{"compound": "atomic O adsorbed on θ-TaN(0001), with a full layer of NH in the places of the next N", "system": "1.12 adsorbates per nm²", "method": "r2SCAN+rVV10", "remark": "not checked against measurements; the program warned about an electronic state; an idealized termination; a bond of the surface opens", "binding energy to the surface (negative if bound) [eV]": -5.41, "adsorption energy with respect to 1/2 O2(g) [eV]": -2.58}
{"compound": "AlCpI2 adsorbed on Al-terminated θ-CuAl2(001)", "method": "optB88-vdW//rev-vdW-DF2", "remark": "the same calculation in rev-vdW-DF2 missed its lab check on binding energies; an adsorbate has partly split", "adsorption free energy in the harmonic approximation at 200 °C and 10 Pa [eV]": -0.95, "adsorption free energy in the harmonic approximation at 300 °C and 10 Pa [eV]": -0.69, "adsorption free energy in the harmonic approximation at 400 °C and 10 Pa [eV]": -0.43}